First-principles data

DFT (r2SCAN) gives germanium replacing gallium in gallium aluminum oxide GaAl3O6 (R3) (1 in 4) a substitution energy E_sub of 3.53 eV. PBE+D3(BJ) gives cadmium replacing aluminum in indium aluminum phosphide InAlP2 (P-4m2) (1 in 8) (remark: doubtful: it includes the strain energy of another functional's geometry) a substitution energy E_sub of 1.79 eV. DFT (r2SCAN) gives phosphorus replacing sulfur (site 2 of 5) in mercury zinc sulfide Hg2Zn3S5 (Cm) (1 in 15) a substitution energy E_sub of 2.44 eV. revPBE+D3(BJ) gives arsenic replacing tellurium (site 2 of 2) in Ga3InTe2S2 (P3m1) (1 in 8) (remark: doubtful: it includes the strain energy of another functional's geometry) a substitution energy E_sub of 0.88 eV.